Q: What does r2SCAN+rVV10 give for P21/c Hf$_{0.75}$Zr$_{0.25}$O$_{2}$ with 6.25% of the cations replaced by Ga, charge-balanced by O vacancies at 1.56% site concentration (σ = 0, single SQS configuration, Hf$_{23}$Zr$_{7}$Ga$_{2}$O$_{63}$)?
A: The mean Z* of Ga is 3.48 e, the mean Z* of Hf is 5.12 e, the mean Z* of Zr is 5.19 e and the mean Z* of O is -2.56 e.

Task: estimate the r2SCAN+rVV10 result for wurtzite GaN alloyed with Sc at 25% of the cation sites (film orientation (0001), +2% biaxial strain, Ga$_{36}$Sc$_{12}$N$_{48}$ simulation cell, one quasi-random structure).
Answer: mean Born effective charge of Ga, ⊥ c 2.72 e, mean c-axis Born effective charge of Ga 2.81 e, mean Born effective charge of Sc, ⊥ c 2.99 e, mean c-axis Born effective charge of Sc 3.40 e, mean Born effective charge of N, ⊥ c -2.79 e and mean c-axis Born effective charge of N -2.96 e

Task: estimate the r2SCAN+rVV10 result for wurtzite GaN alloyed with Y at 16.7% of the cation sites (film orientation (0001), 0% biaxial strain, Ga$_{40}$Y$_{8}$N$_{48}$ simulation cell, one quasi-random structure).
Answer: mean Born effective charge of Ga, ⊥ c 2.67 e, mean c-axis Born effective charge of Ga 2.77 e, mean Born effective charge of Y, ⊥ c 3.22 e, mean c-axis Born effective charge of Y 3.49 e, mean Born effective charge of N, ⊥ c -2.76 e and mean c-axis Born effective charge of N -2.89 e

Task: estimate the r2SCAN+rVV10 result for Ga-doped tetragonal (P42/nmc) Hf$_{0.5}$Zr$_{0.5}$O$_{2}$ with Ga on 6.25% of cation sites and compensating vacancies on 1.56% of O sites (in-plane lattice fixed to the polar phase's (001) plane at 0% biaxial strain, most stable orientation of this phase, one Hf$_{15}$Zr$_{15}$Ga$_{2}$O$_{63}$ special quasirandom structure) (remark: the tetragonal cell is distorted, and is tetragonal only on average).
Answer: mean Z* of Ga 3.31 e, mean Z* of Hf 5.20 e, mean Z* of Zr 5.33 e and mean Z* of O -2.61 e

Task: estimate the r2SCAN+rVV10 result for wurtzite GaN with Sc on 16.7% of the cation sites ((0001) film at -2% biaxial strain, one quasi-random Ga40Sc8N48 cell).
Answer: mean Born effective charge of Ga, ⊥ c 2.64 e, mean c-axis Born effective charge of Ga 2.78 e, mean Born effective charge of Sc, ⊥ c 3.05 e, mean c-axis Born effective charge of Sc 3.20 e, mean Born effective charge of N, ⊥ c -2.71 e and mean c-axis Born effective charge of N -2.85 e

Q: What does r2SCAN+rVV10 give for wurtzite GaN alloyed with Sc at 8.33% of the cation sites (film orientation (0001), -3% biaxial strain, Ga$_{44}$Sc$_{4}$N$_{48}$ simulation cell, one quasi-random structure)?
A: The mean Born effective charge of Ga, ⊥ c is 2.61 e, the mean c-axis Born effective charge of Ga is 2.77 e, the mean Born effective charge of Sc, ⊥ c is 3.05 e, the mean c-axis Born effective charge of Sc is 3.13 e, the mean Born effective charge of N, ⊥ c is -2.64 e and the mean c-axis Born effective charge of N is -2.80 e.

Q: What does r2SCAN+rVV10 give for wurtzite GaN alloyed with Sc at 25% of the cation sites (σ = 0, single SQS configuration, Ga$_{36}$Sc$_{12}$N$_{48}$)?
A: The mean Born effective charge of Ga, ⊥ c is 2.69 e, the mean c-axis Born effective charge of Ga is 2.79 e, the mean Born effective charge of Sc, ⊥ c is 3.02 e, the mean c-axis Born effective charge of Sc is 3.30 e, the mean Born effective charge of N, ⊥ c is -2.77 e and the mean c-axis Born effective charge of N is -2.92 e.

Q: What does r2SCAN+rVV10 give for Hf$_{0.5}$Zr$_{0.5}$O$_{2}$:Ga (Pca2₁, 12.5% cation-site substitution, 3.12% of O sites vacant for charge balance) (film orientation (111), 0% biaxial strain, Hf$_{14}$Zr$_{14}$Ga$_{4}$O$_{62}$ simulation cell, one quasi-random structure)?
A: The mean Z* of Ga is 3.44 e, the mean Z* of Hf is 5.16 e, the mean Z* of Zr is 5.25 e and the mean Z* of O is -2.57 e.

Q: What does r2SCAN+rVV10 give for wurtzite GaN alloyed with Lu at 8.33% of the cation sites (film orientation (0001), 0% biaxial strain, Ga$_{44}$Lu$_{4}$N$_{48}$ simulation cell, one quasi-random structure)?
A: The mean Born effective charge of Ga, ⊥ c is 2.65 e, the mean c-axis Born effective charge of Ga is 2.78 e, the mean Born effective charge of Lu, ⊥ c is 2.81 e, the mean c-axis Born effective charge of Lu is 3.15 e, the mean Born effective charge of N, ⊥ c is -2.67 e and the mean c-axis Born effective charge of N is -2.81 e.

Q: What does r2SCAN+rVV10 give for zinc- and zirconium-codoped wurtzite GaN, with 16.7% and 16.7% of cation sites occupied, respectively (film orientation (0001), +2% biaxial strain, Ga$_{32}$Zn$_{8}$Zr$_{8}$N$_{48}$ simulation cell, one quasi-random structure)?
A: The mean Born effective charge of Ga, ⊥ c is 2.75 e, the mean c-axis Born effective charge of Ga is 2.85 e, the mean Born effective charge of Zn, ⊥ c is 1.96 e, the mean c-axis Born effective charge of Zn is 2.05 e, the mean Born effective charge of Zr, ⊥ c is 3.88 e and the mean c-axis Born effective charge of Zr is 4.54 e.

Task: estimate the r2SCAN+rVV10 result for GaN (wurtzite, P6_3mc) ((0001)-oriented film, -2% biaxial strain).
Answer: mean Born effective charge of Ga, ⊥ c 2.60 e, mean c-axis Born effective charge of Ga 2.76 e, mean Born effective charge of N, ⊥ c -2.60 e and mean c-axis Born effective charge of N -2.76 e

Q: What does r2SCAN+rVV10 give for calcium- and zirconium-codoped wurtzite GaN, with 16.7% and 16.7% of cation sites occupied, respectively (σ = 0, single SQS configuration, Ga$_{32}$Ca$_{8}$Zr$_{8}$N$_{48}$)?
A: The mean Born effective charge of Ga, ⊥ c is 2.73 e, the mean c-axis Born effective charge of Ga is 2.81 e, the mean Born effective charge of Ca, ⊥ c is 2.19 e, the mean c-axis Born effective charge of Ca is 2.31 e, the mean Born effective charge of Zr, ⊥ c is 3.81 e and the mean c-axis Born effective charge of Zr is 4.11 e.

Task: estimate the r2SCAN+rVV10 result for wurtzite GaN with La on 4.17% of the cation sites (stress-free, one quasi-random Ga46La2N48 cell).
Answer: mean Born effective charge of Ga, ⊥ c 2.65 e, mean c-axis Born effective charge of Ga 2.78 e, mean Born effective charge of La, ⊥ c 3.89 e, mean c-axis Born effective charge of La 4.11 e, mean Born effective charge of N, ⊥ c -2.70 e and mean c-axis Born effective charge of N -2.83 e

Task: estimate the r2SCAN+rVV10 result for wurtzite GaN alloyed with Y at 8.33% of the cation sites (film orientation (0001), -3% biaxial strain, Ga$_{44}$Y$_{4}$N$_{48}$ simulation cell, one quasi-random structure).
Answer: mean Born effective charge of Ga, ⊥ c 2.61 e, mean c-axis Born effective charge of Ga 2.78 e, mean Born effective charge of Y, ⊥ c 3.29 e, mean c-axis Born effective charge of Y 3.40 e, mean Born effective charge of N, ⊥ c -2.67 e and mean c-axis Born effective charge of N -2.83 e

Task: estimate the r2SCAN+rVV10 result for wurtzite GaN alloyed with Gd at 8.33% of the cation sites (film orientation (0001), +3% biaxial strain, Ga$_{44}$Gd$_{4}$N$_{48}$ simulation cell, one quasi-random structure).
Answer: mean Born effective charge of Ga, ⊥ c 2.71 e, mean c-axis Born effective charge of Ga 2.80 e, mean Born effective charge of Gd, ⊥ c 3.12 e, mean c-axis Born effective charge of Gd 3.64 e, mean Born effective charge of N, ⊥ c -2.74 e and mean c-axis Born effective charge of N -2.87 e

Task: estimate the r2SCAN+rVV10 result for wurtzite-type GaN containing Ti at 12.5% of cation sites and charge-balancing cation vacancies at 4.17% of cation sites (σ = 0, single SQS configuration, Ga$_{40}$Ti$_{6}$N$_{48}$).
Answer: mean Born effective charge of Ga, ⊥ c 2.71 e, mean c-axis Born effective charge of Ga 2.83 e, mean Born effective charge of Ti, ⊥ c 3.32 e, mean c-axis Born effective charge of Ti 3.56 e, mean Born effective charge of N, ⊥ c -2.67 e and mean c-axis Born effective charge of N -2.80 e

Q: What does r2SCAN+rVV10 give for wurtzite GaN alloyed with Sc at 37.5% of the cation sites (σ = 0, single SQS configuration, Ga$_{30}$Sc$_{18}$N$_{48}$)?
A: The mean Born effective charge of Ga, ⊥ c is 2.73 e, the mean c-axis Born effective charge of Ga is 2.82 e, the mean Born effective charge of Sc, ⊥ c is 3.03 e, the mean c-axis Born effective charge of Sc is 3.29 e, the mean Born effective charge of N, ⊥ c is -2.84 e and the mean c-axis Born effective charge of N is -3.00 e.

Q: What does r2SCAN+rVV10 give for magnesium- and tantalum-codoped wurtzite GaN, with 4.17% and 2.08% of cation sites occupied, respectively (σ = 0, single SQS configuration, Ga$_{45}$Mg$_{2}$TaN$_{48}$)?
A: The mean Born effective charge of Ga, ⊥ c is 2.65 e, the mean c-axis Born effective charge of Ga is 2.78 e, the mean Born effective charge of Mg, ⊥ c is 1.86 e, the mean c-axis Born effective charge of Mg is 1.98 e, the mean Born effective charge of Ta, ⊥ c is 3.61 e and the mean c-axis Born effective charge of Ta is 4.27 e.

Q: What does r2SCAN+rVV10 give for P21/c monoclinic ZrO$_{2}$ with cation-site Ga (12.5%) and anion-site F (6.25%) (σ = 0, single SQS configuration, Zr$_{28}$Ga$_{4}$O$_{60}$F$_{4}$)?
A: The mean Z* of Ga is 3.54 e, the mean Z* of Zr is 5.21 e, the mean Z* of O is -2.56 e and the mean Z* of F is -1.54 e.

Q: What does r2SCAN+rVV10 give for wurtzite GaN with Li on 4.17% of the cation sites and Nb on 4.17% of the cation sites (stress-free, one quasi-random Ga44Li2Nb2N48 cell)?
A: The mean Born effective charge of Ga, ⊥ c is 2.67 e, the mean c-axis Born effective charge of Ga is 2.81 e, the mean Born effective charge of Li, ⊥ c is 0.95 e, the mean c-axis Born effective charge of Li is 1.03 e, the mean Born effective charge of Nb, ⊥ c is 3.82 e and the mean c-axis Born effective charge of Nb is 4.48 e.

Task: estimate the r2SCAN+rVV10 result for strontium- and titanium-codoped wurtzite GaN, with 12.5% and 12.5% of cation sites occupied, respectively (σ = 0, single SQS configuration, Ga$_{36}$Sr$_{6}$Ti$_{6}$N$_{48}$).
Answer: mean Born effective charge of Ga, ⊥ c 2.74 e, mean c-axis Born effective charge of Ga 2.84 e, mean Born effective charge of Ti, ⊥ c 3.47 e, mean c-axis Born effective charge of Ti 3.76 e, mean Born effective charge of Sr, ⊥ c 2.32 e and mean c-axis Born effective charge of Sr 2.39 e